DFT results

According to DFT-HSE06, a substitutional Ni atom in cubic diamond (carbon) (charge -2, spin 1, about C3v symmetry, nucleus: Ni with 4 C at 1.77 to 1.78 Å, part of the defect and with the most spin) (remark: transition-metal guests' couplings missed their lab check; much of the isotropic part may be the PAW potential's error; the orbital term is left out, and may be large) has an isotropic ⁶¹Ni hyperfine coupling a of 25.5 MHz.